Q: What does HSEsol+SOC give for CdPbGeO4 in Pmc21 (-0.8% biaxial strain in the (100) plane)?
A: The V/N is 13.3 Å3/atom.